## YMgPdPt (F-43m)
r2SCAN results
colour CIELAB (L*): 85
colour CIELAB (a*): -5
colour CIELAB (b*): 24
colour CIELAB (C*): 25